formula & symmetry & method & result \\
\hline
Rb2TlTiCl6 & Pmmn & r2SCAN+U+rVV10 & unsigned on-site spin magnetic moment (Ti, w/ SOC) 0.83 Bohr magnetons; net spin magnetisation including spin-orbit coupling 1.00 μB per formula unit \\
Ni2Pd6Au & C2/m & DFT-r2SCAN & unsigned on-site spin magnetic moment (Ni, w/ SOC) 1.18 Bohr magnetons; unsigned on-site spin magnetic moment (Pd, w/ SOC) 0.23 Bohr magnetons; net spin magnetisation including spin-orbit coupling 3.55 μB per formula unit \\
hexagonal Ta$_{3}$TiS$_{6}$ & #182 & DFT-r2SCAN & unsigned on-site spin magnetic moment (Ti, w/ SOC) 0.81 Bohr magnetons; net spin magnetisation including spin-orbit coupling 1.02 μB per formula unit \\
NaNiIrF6 & P-31c & r2SCAN+U & unsigned on-site spin magnetic moment (Ni, w/ SOC) 1.75 Bohr magnetons; net spin magnetisation including spin-orbit coupling 2.00 μB per formula unit \\
Ni5Ir4 & I4/mmm & DFT-r2SCAN & unsigned on-site spin magnetic moment (Ir, w/ SOC) 0.31 Bohr magnetons; net spin magnetisation including spin-orbit coupling 4.48 μB per formula unit \\
LaNpBr6 & P-6 & r2SCAN+rVV10 & unsigned on-site spin magnetic moment (Np, w/ SOC) 3.70 Bohr magnetons \\
tetragonal Ir$_{2}$Fe & #139 & DFT-r2SCAN & unsigned on-site spin magnetic moment (Fe, w/ SOC) 2.98 Bohr magnetons \\
orthorhombic FePuH$_{4}$ & #63 & DFT-r2SCAN & unsigned on-site spin magnetic moment (Pu, w/ SOC) 4.16 Bohr magnetons; unsigned on-site spin magnetic moment (Fe, w/ SOC) 1.84 Bohr magnetons \\
BaCuNpSe4 & P21/m & r2SCAN+rVV10 & unsigned on-site spin magnetic moment (Np, w/ SOC) 3.11 Bohr magnetons \\
monoclinic Ir$_{2}$Rh$_{3}$Cr$_{4}$ & #12 & DFT-r2SCAN & unsigned on-site spin magnetic moment (Cr, w/ SOC) 2.74 Bohr magnetons \\
cubic Pu$_{2}$LuO$_{4}$ & #227 & DFT-r2SCAN & unsigned on-site spin magnetic moment (Pu, w/ SOC) 4.42 Bohr magnetons; net spin magnetisation including spin-orbit coupling 10.70 μB per formula unit \\
triclinic VCu$_{2}$Ra$_{2}$F$_{12}$ & #2 & r2SCAN+U & unsigned on-site spin magnetic moment (Cu, w/ SOC) 0.79 Bohr magnetons; unsigned on-site spin magnetic moment (V, w/ SOC) 0.77 Bohr magnetons; net spin magnetisation including spin-orbit coupling 0.99 μB per formula unit \\
PbFeIn2O6 & R3 & r2SCAN+U & unsigned on-site spin magnetic moment (Fe, w/ SOC) 3.94 Bohr magnetons; net spin magnetisation including spin-orbit coupling 4.10 μB per formula unit \\
Tl2RuBrCl5 & Fmm2 & r2SCAN+rVV10 & unsigned on-site spin magnetic moment (Ru, w/ SOC) 1.27 Bohr magnetons \\
monoclinic VTa$_{2}$Te$_{4}$ & #12 & DFT-r2SCAN & unsigned on-site spin magnetic moment (V, w/ SOC) 2.36 Bohr magnetons \\
orthorhombic MnBeTlS$_{3}$ & #63 & DFT-r2SCAN & unsigned on-site spin magnetic moment (Mn, w/ SOC) 3.64 Bohr magnetons \\
monoclinic UCr$_{2}$Na$_{3}$S$_{6}$ & #12 & DFT-r2SCAN & unsigned on-site spin magnetic moment (Cr, w/ SOC) 3.11 Bohr magnetons; unsigned on-site spin magnetic moment (U, w/ SOC) 2.00 Bohr magnetons; net spin magnetisation including spin-orbit coupling 8.88 μB per formula unit \\
Na3Sc2NpS6 & C2/m & DFT-r2SCAN & unsigned on-site spin magnetic moment (Np, w/ SOC) 3.40 Bohr magnetons \\
monoclinic PuRhSr$_{2}$O$_{6}$ & #14 & r2SCAN+U & unsigned on-site spin magnetic moment (Pu, w/ SOC) 2.68 Bohr magnetons; net spin magnetisation including spin-orbit coupling 2.86 μB per formula unit \\
TlAcMn2O6 & Imm2 & r2SCAN+U & unsigned on-site spin magnetic moment (Mn, w/ SOC) 3.37 Bohr magnetons; net spin magnetisation including spin-orbit coupling 7.59 μB per formula unit \\
monoclinic UAgBa$_{2}$O$_{6}$ & #12 & DFT-r2SCAN & unsigned on-site spin magnetic moment (Ag, w/ SOC) 0.38 Bohr magnetons \\
tetragonal Pt$_{9}$MoSc$_{2}$ & #123 & DFT-r2SCAN & unsigned on-site spin magnetic moment (Mo, w/ SOC) 0.65 Bohr magnetons \\
Ti5CoSn3 & P63/mcm & DFT-r2SCAN & unsigned on-site spin magnetic moment (Ti, w/ SOC) 0.23 Bohr magnetons; unsigned on-site spin magnetic moment (Co, w/ SOC) 1.67 Bohr magnetons; net spin magnetisation including spin-orbit coupling 0.18 μB per formula unit \\
trigonal PuFr$_{2}$Br$_{6}$ & #164 & r2SCAN+rVV10 & unsigned on-site spin magnetic moment (Pu, w/ SOC) 3.81 Bohr magnetons \\
tetragonal Pt$_{3}$Pd$_{12}$Mg & #123 & DFT-r2SCAN & unsigned on-site spin magnetic moment (Pd, w/ SOC) 0.15 Bohr magnetons; unsigned on-site spin magnetic moment (Pt, w/ SOC) 0.15 Bohr magnetons; net spin magnetisation including spin-orbit coupling 2.10 μB per formula unit \\
Pb2UF8 & I4/mmm & r2SCAN+U & unsigned on-site spin magnetic moment (U, w/ SOC) 1.63 Bohr magnetons; net spin magnetisation including spin-orbit coupling 1.91 μB per formula unit \\
Ni2InSbO6 & R3 & r2SCAN+U & unsigned on-site spin magnetic moment (Ni, w/ SOC) 1.68 Bohr magnetons \\
orthorhombic EuTeO$_{3}$Cl & #62 & DFT-r2SCAN & unsigned on-site spin magnetic moment (Eu, w/ SOC) 5.90 Bohr magnetons; net spin magnetisation including spin-orbit coupling 5.98 μB per formula unit \\
YbO2 & C2/m & DFT-r2SCAN & unsigned on-site spin magnetic moment (Yb, w/ SOC) 0.84 Bohr magnetons \\
tetragonal Sn$_{6}$NpLa & #123 & DFT-r2SCAN & unsigned on-site spin magnetic moment (Np, w/ SOC) 3.62 Bohr magnetons \\
monoclinic HfPuK$_{2}$Se$_{4}$ & #10 & r2SCAN+rVV10 & unsigned on-site spin magnetic moment (Pu, w/ SOC) 4.84 Bohr magnetons; unsigned on-site spin magnetic moment (Hf, w/ SOC) 0.16 Bohr magnetons; net spin magnetisation including spin-orbit coupling 5.57 μB per formula unit \\
monoclinic CrRbI$_{3}$ & #15 & r2SCAN+U+rVV10 & unsigned on-site spin magnetic moment (Cr, w/ SOC) 3.73 Bohr magnetons \\